Calculated properties

Zr4WC5 (R-3m) by PBEsol => density of states within about 0.2 eV of the Fermi energy 0.238 states/eV per atom
YSc2InN4 (R-3m) by PBEsol => calculated minimum vertical band gap 1.500 eV
AuInSn (Amm2) by r2SCAN => cell length a 4.717 Å, unit-cell parameter b 9.285 Å, c 13.39 Å, density ρ 9.749 g/cc, average nearest-neighbour interatomic distance 2.852 Å, smallest first-neighbour distance of gold 2.838 Å
Sn2S3Se, sheet, on the lattice of W2S3Se by r2SCAN => density of states within about 0.2 eV of the Fermi energy 0.178 states/eV per atom
MgI2 (R-3m), (0001) plane strained biaxially by -0.8% by PBE+D3(BJ) => cell length a 4.091 Å, c 20.64 Å, density ρ 4.632 g/cc, average nearest-neighbour interatomic distance 2.903 Å, smallest first-neighbour distance of iodine 2.903 Å, distance from iodine to the furthest atom in its first coordination sphere 2.903 Å; vs experiment: unstrained MgI2 (P-3m1): density = 4.43 g/cm³ (298 K)
Eu2ZnGa6Pb4 (I4/mmm) by PBE+U => cell length a 4.735 Å, c 30.34 Å
Co3PdMn2 (P3m1) by MACE-MPA-0 (machine-learned potential) => ΔHf 0.12 eV/atom
VWN2 (Pmm2) by WC => density of states within about 0.2 eV of the Fermi energy 0.462 states/eV per atom